{"formula": "6H-CdI2", "sg": "#156", "xc": "hybrid DFT (HSE06)", "computed energy band gap [eV]": 3.2, "experimental value": "CdI2 (phase not stated): band gap = 3.48 eV"}
{"formula": "monoclinic In2SSe", "sg": "#8", "xc": "PBE+D3(BJ)", "computed energy band gap [eV]": 0.5}
{"formula": "rhombohedral STeW", "sg": "#160", "case": "free-standing 2D crystal, 2 layers", "xc": "HSE06@PBE", "computed energy band gap [eV]": 0.6}
{"formula": "(11-20)-oriented rhombohedral AlGa4Sb5 surface", "sg": "#160", "case": "6.6 Å film", "xc": "PBEsol+D3", "remark": "doubtful: the gap is so narrow that the bands may be crossed or inverted", "computed energy band gap [eV]": 0.1, "experimental value": "Al0.2Ga0.8Sb (alloy, F-43m): band gap = 0.94 eV (300 K, cast ingot, p-type 8.6e17 to 2.8e18 cm-3, optical)"}
{"formula": "tetragonal S2Si", "sg": "#137", "case": "free-standing 2D crystal, 2 layers", "xc": "HSE06@PBE", "computed energy band gap [eV]": 2.7}
{"formula": "hexagonal GeO2", "sg": "#181", "xc": "DFT-PBEsol", "computed energy band gap [eV]": 3.0, "experimental value": "GeO2 (rutile, P42/mnm): optical gap = 5.35 eV (direct-allowed transition)"}
{"formula": "(11-20)-oriented rhombohedral AlInO3 surface", "sg": "#160", "case": "9.7 Å film", "xc": "HSE06@PBE", "computed energy band gap [eV]": 2.9}
{"formula": "orthorhombic AgNO2", "sg": "#44", "case": "free-standing 2D crystal, 3 layers", "xc": "optB86b-vdW", "computed energy band gap [eV]": 0.7}